r2SCAN+rVV10 gives Fm-3m Au(110) on Pnma BiCuS2(001) (remark: this method failed a lab check: work of separation) a work of separation per unit area of 1.02 J m⁻². r2SCAN+rVV10 gives P-3m1 Ni2In3(10-10) deposited on Pna21 BeSiN2(010) (remark: this method failed a lab check: work of separation) a work of separation per unit area of 1.53 J m⁻².